DFT results

Crystal & Space group & Theory & Remark & Formation enthalpy [eV atom⁻¹] \\
\hline
LuPd$_{4}$ & I4/m & PET-OMAD-S (machine-learned potential) & - & -0.55 \\
La2Bi4O9 & C2 & DFT-r2SCAN & - & -2.13 \\
HgHfN2 & P3m1 & DFT-r2SCAN & doubtful: two programs disagree under PBEsol & -0.64 \\
MgHgBeS$_{3}$ & P3m1 & PET-OMAD-S+D3(BJ) (machine-learned potential) & - & -0.86 \\
SnGeSeTe & R3m & DFT (LDA) & - & -0.21 \\
GeHfO$_{4}$ & Amm2 & MACE-MPA-0 (machine-learned potential) & - & -2.63 \\
double perovskite Ba$_{2}$YSbO$_{6}$ & - & DFT-PBEsol & - & -2.83 \\
Be2Pb2SSe3 & P3m1 & MACE-MPA-0 (machine-learned potential) & - & -0.52 \\
Hf$_{4}$C$_{3}$O & R$\bar{3}$m & vdW-DF-C09 & doubtful: it includes the strain energy of another functional's geometry & -1.55 \\
FrAg$_{3}$S$_{2}$ & P$\bar{3}$m1 & DFT-PBEsol & - & -0.41 \\
WMoNi2 & P4/mmm & rMS-RPBEl & - & 0.06 \\
Ge5SnSe4Te2 & Pmm2 & DFT (LDA) & doubtful: it includes the strain energy of another functional's geometry & -0.07 \\